| Crystal | Space group | Method | B_Reuss at 300 K at the r2SCAN+U level [GPa] |
|---|---|---|---|
| potassium ferrite (KFeO2) | I-42d | r2SCAN+U, Reuss's bound at 300 K | 53 |
| MnB2O4 | I-4 | r2SCAN+U, Reuss's bound at 300 K | 176 |